DFT results

Sc3CoIn3Ge2 in P-62m, (10-10) surface, 18.2 Å film by SevenNet-0 (machine-learned potential) → surface formation energy 0.76 J m-2
ordered Sr1.5Ca0.5Zn (110) in #123, 10.9 Å thick film by HSE06 (remark: doubtful: it includes the strain energy of another functional's geometry) → surface formation energy 0.48 J m-2
Mo2C in Pnnm, (110) surface, 10.4 Å film by N12 (remark: doubtful: it includes the strain energy of another functional's geometry) → surface formation energy 3.08 J m-2
Cd2HgO3 (010) in #44, 21.7 Å thick film by PBEsol → surface formation energy 0.77 J m-2
LaNiGeN (100) in #129, 7.6 Å thick film by LDA (remark: doubtful: it includes the strain energy of another functional's geometry) → surface formation energy 1.47 J m-2
CaZn2Al2 (100) in #139, 6.1 Å thick film by r2SCAN → surface formation energy 1.18 J m-2
Hf2RuAu6 (001) in #12, 6.2 Å thick film by PET-OMat-S (machine-learned potential) → surface formation energy 1.36 J m-2
CrNi5 (110) in #123, 5.2 Å thick film by MEAM (force field) → surface formation energy 1.94 J m-2
Nb2VMo in Fm-3m, (110) surface, 8.9 Å film by SevenNet-0 (machine-learned potential) → surface formation energy 2.50 J m-2
ordered AlAs0.5Sb0.5 (010) in #166, 3.8 Å thick film by PET-OMat-S (machine-learned potential) → surface formation energy 0.35 J m-2
Au (0001) in #166, 7.1 Å thick film by HSE06 (remark: doubtful: it includes the strain energy of another functional's geometry) → surface formation energy 0.80 J m-2 [experiment: Au (Fm-3m): mean surface energy = 1.39 J/m² (at the melting point)]
InAl8 in I4/mmm, (100) surface, 17.6 Å film by LDA (remark: doubtful: it includes the strain energy of another functional's geometry) → surface formation energy 0.97 J m-2